First-principles data

crystal & space group & case & method & atomic volume [Å³ per atom] \\
\hline
NbHf$_{3}$O$_{8}$ & No. 221 & (001) in-plane biaxial strain of -1.5% & DFT-PBEsol & 10.2 \\
PbGeP$_{2}$ & No. 156 & - & r2SCAN+D3(BJ) & 27.2 \\